DFT results

crystal & system & method & remark & result \\
\hline
gallium substituting for a single nickel atom 3.8 Å beneath the nickel-terminated (100) surface of delta-Ni$_2$Si & lattice parameters b < a < c, Ga moves off the lattice site on relaxation & RPBE on rescaled rev-vdW-DF2 geometries & the same calculation in rev-vdW-DF2 missed its lab check on pure metals; the clean slab may be magnetic; a host atom moved far off its site & incorporation energy of Ga in place of Ni (Ga supplied by gaseous GaH$_3$ minus 3/2 H$_2$, removed atom added to the ferromagnetic Ni crystal) 0.15 eV \\
N-terminated (10$\bar{1}$1) surface of epsilon-phase TaN containing one F-on-Ta point defect at a depth of 0.9 Å & F moves off-site on relaxation & rev-vdW-DF2 & this method missed its lab check on pure metals; metastable, as the impurity lies over 1 eV lower away from the site & incorporation energy of F in place of Ta (F supplied by gaseous HF minus ½ H$_2$, displaced atom going to crystalline Ta) 1.66 eV; segregation energy E$_{seg}$ with respect to the same type of site at a depth of 3.3 Å (negative if this site is favoured) -2.74 eV \\
single Ge-for-Mo substitution 5.0 Å under the terminating Si plane of tetragonal MoSi$_2$(112) & - & BEEF-vdW on rescaled rev-vdW-DF2 geometries & the same calculation in rev-vdW-DF2 missed its lab check on pure metals & formation energy of substitutional Ge on the Mo site (referenced to the elemental solids) 4.60 eV \\
Ta_Ni defect 0.2 Å beneath the Al/Ni-terminated (110) surface of NiAl & - & rev-vdW-DF2 & this method missed its lab check on pure metals & E$_{sub}$ (Ta from Ta(s), Ni to FM Ni(s)) 2.12 eV; segregation energy E$_{seg}$ with respect to the same type of site at a depth of 4.2 Å (negative if this site is favoured) -0.49 eV \\
substitutional B at a site 4.4 Å below the Ru(10$\bar{1}$1) surface & - & r²SCAN+rVV10 on rescaled rev-vdW-DF2 geometries & the same calculation in rev-vdW-DF2 missed its lab check on pure metals & substitution energy of B for Ru (B referenced to gas-phase BH$_3$ minus 3/2 H$_2$, Ru to solid Ru) 0.97 eV \\
substitutional Ta at a site 5.4 Å below the Cu(100) surface & - & rev-vdW-DF2 & this method missed its lab check on pure metals & formation energy of substitutional Ta on the Cu site (referenced to the elemental solids) 1.08 eV \\
As in place of one Co atom 4.0 Å below the ferromagnetic Co(0001) surface & - & BEEF-vdW on rescaled rev-vdW-DF2 geometries & the same calculation in rev-vdW-DF2 missed its lab check on pure metals & incorporation energy of As in place of Co (As supplied by gaseous AsH$_3$ minus 3/2 H$_2$, removed atom added to the ferromagnetic Co crystal) -0.62 eV \\
Sb_Si defect in the topmost plane of the Si-terminated (111) surface of NiSi$_2$ & - & RPBE on rescaled rev-vdW-DF2 geometries & the same calculation in rev-vdW-DF2 missed its lab check on pure metals & substitution energy of Sb for Si (Sb referenced to gas-phase SbH$_3$ minus 3/2 H$_2$, Si to solid Si) -1.34 eV; segregation energy E$_{seg}$ with respect to the same type of site at a depth of 4.6 Å (negative if this site is favoured) -2.08 eV \\
Pt_Pd in the outermost atomic layer of Pd(100) & - & BEEF-vdW on rescaled rev-vdW-DF2 geometries & the same calculation in rev-vdW-DF2 missed its lab check on pure metals & formation energy of substitutional Pt on the Pd site (referenced to the elemental solids) 0.13 eV; segregation energy E$_{seg}$ with respect to the same type of site at a depth of 3.9 Å (negative if this site is favoured) 0.20 eV \\
single O_Si defect 1.9 Å beneath the Si-terminated NbSi$_2$(10$\bar{1}$2) surface & O moves off-site on relaxation & rev-vdW-DF2 & this method missed its lab check on pure metals; metastable, as a structure with a displaced host atom lies lower & substitution energy of O for Si (O referenced to gas-phase H$_2$O minus H$_2$, Si to solid Si) 1.44 eV; segregation energy E$_{seg}$ with respect to the same type of site at a depth of 4.1 Å (negative if this site is favoured) -1.15 eV \\
substitutional Pt at a site 3.8 Å below the Ir(100) surface & - & RPBE on rescaled rev-vdW-DF2 geometries & the same calculation in rev-vdW-DF2 missed its lab check on pure metals; the real surface reconstructs, unlike this one & formation energy of substitutional Pt on the Ir site (referenced to the elemental solids) 0.18 eV \\
Ta in place of one Rh atom 2.2 Å below the Rh(111) surface & - & RPBE on rescaled rev-vdW-DF2 geometries & the same calculation in rev-vdW-DF2 missed its lab check on pure metals & formation energy of substitutional Ta on the Rh site (referenced to the elemental solids) -2.63 eV; segregation energy E$_{seg}$ with respect to the same type of site at a depth of 4.3 Å (negative if this site is favoured) -0.56 eV \\
Cl_Si defect 5.0 Å beneath the Ni/Si-terminated (010) surface of NiSi & lattice parameters b < a < c & r²SCAN+rVV10 on rescaled rev-vdW-DF2 geometries & the same calculation in rev-vdW-DF2 missed its lab check on pure metals & incorporation energy of Cl in place of Si (Cl supplied by gaseous HCl minus ½ H$_2$, displaced atom going to crystalline Si) 3.23 eV \\
substitutional Cl at the Zr site 1.1 Å below the Si-terminated ZrSi$_2$(021) surface & axes c < a < b, Cl relaxes off the site & rev-vdW-DF2 & this method missed its lab check on pure metals; metastable, as the impurity lies over 1 eV lower away from the site & incorporation energy of Cl in place of Zr (Cl supplied by gaseous HCl minus ½ H$_2$, displaced atom going to crystalline Zr) 5.53 eV; segregation energy E$_{seg}$ with respect to the same type of site at a depth of 4.6 Å (negative if this site is favoured) 0.32 eV \\
Al substituting for one Si atom in the topmost atomic layer of Si-terminated C54 TiSi$_2$(111) & indices refer to a cell with a < b < c & r²SCAN+rVV10 on rescaled rev-vdW-DF2 geometries & the same calculation in rev-vdW-DF2 missed its lab check on pure metals; the clean surface is partly reconstructed & formation energy of substitutional Al on the Si site (referenced to the elemental solids) 0.32 eV; segregation energy E$_{seg}$ with respect to the same type of site at a depth of 4.4 Å (negative if this site is favoured) 0.05 eV \\
N_Ti defect 0.2 Å beneath the Si/Ti-terminated (0001) surface of Ti$_5$Si$_3$ & N moves off-site on relaxation & r²SCAN+rVV10 on rescaled rev-vdW-DF2 geometries & the same calculation in rev-vdW-DF2 missed its lab check on pure metals; the slab may have a lower magnetic state & substitution energy of N for Ti (N referenced to gas-phase NH$_3$ minus 3/2 H$_2$, Ti to solid Ti) -0.89 eV; segregation energy E$_{seg}$ with respect to the same type of site at a depth of 5.1 Å (negative if this site is favoured) -1.80 eV \\
Rh in place of one Sc atom 2.6 Å below the Al/Sc-terminated Al3Sc(111) surface & - & rev-vdW-DF2 & this method missed its lab check on pure metals & formation energy of substitutional Rh on the Sc site (referenced to the elemental solids) 0.45 eV; segregation energy E$_{seg}$ with respect to the same type of site at a depth of 4.9 Å (negative if this site is favoured) -0.58 eV \\
C in place of one Ni atom 4.0 Å below the ferromagnetic Ni(111) surface & C relaxes off the site & BEEF-vdW on rescaled rev-vdW-DF2 geometries & the same calculation in rev-vdW-DF2 missed its lab check on pure metals & substitution energy with C referenced to gas-phase CH$_4$ minus 2 H$_2$ and Ni to ferromagnetic bulk Ni 3.31 eV \\
substitutional Hf at the Ta site 0.8 Å below the Si-terminated TaSi$_2$(10$\bar{1}$2) surface & - & rev-vdW-DF2 & this method missed its lab check on pure metals & formation energy of substitutional Hf on the Ta site (referenced to the elemental solids) -0.27 eV; segregation energy E$_{seg}$ with respect to the same type of site at a depth of 4.2 Å (negative if this site is favoured) -0.23 eV \\
substitutional O at the Ta site 1.3 Å below the Al-terminated Al$_3$Ta(110) surface & O moves off-site on relaxation & rev-vdW-DF2 & this method missed its lab check on pure metals; metastable, as the impurity lies lower away from the site & substitution energy of O for Ta (O referenced to gas-phase H$_2$O minus H$_2$, Ta to solid Ta) 0.36 eV; segregation energy E$_{seg}$ with respect to the same type of site at a depth of 4.0 Å (negative if this site is favoured) -0.21 eV \\
single W_Si defect 2.7 Å beneath the Si-terminated IrSi(011) surface & lattice parameters b < a < c & rev-vdW-DF2 & this method missed its lab check on pure metals; a whole plane shifted sideways, so it may depend on the slab's size & formation energy of substitutional W on the Si site (referenced to the elemental solids) 1.92 eV \\
In in place of one Ru atom 2.2 Å below the Ru/Si-terminated CsCl-type RuSi(110) surface & - & r²SCAN+rVV10 on rescaled rev-vdW-DF2 geometries & the same calculation in rev-vdW-DF2 missed its lab check on pure metals & substitution energy of In for Ru (In referenced to gas-phase InH$_3$ minus 3/2 H$_2$, Ru to solid Ru) 1.69 eV; segregation energy E$_{seg}$ with respect to the same type of site at a depth of 4.2 Å (negative if this site is favoured) -1.07 eV \\
Ti_Al in CoAl(110) (top surface layer, Al/Co-terminated) & - & r²SCAN+rVV10 on rescaled rev-vdW-DF2 geometries & the same calculation in rev-vdW-DF2 missed its lab check on pure metals; the slab may have a lower magnetic state & formation energy of substitutional Ti on the Al site (referenced to the elemental solids) 0.10 eV; segregation energy E$_{seg}$ with respect to the same type of site at a depth of 4.1 Å (negative if this site is favoured) 0.03 eV \\
F_Si in TiSi(210) (top surface layer, Si/Ti-terminated) & axes b < c < a, F relaxes off the site & BEEF-vdW on rescaled rev-vdW-DF2 geometries & the same calculation in rev-vdW-DF2 missed its lab check on pure metals & incorporation energy of F in place of Si (F supplied by gaseous HF minus ½ H$_2$, displaced atom going to crystalline Si) -0.24 eV; segregation energy E$_{seg}$ with respect to the same type of site at a depth of 5.0 Å (negative if this site is favoured) -1.80 eV \\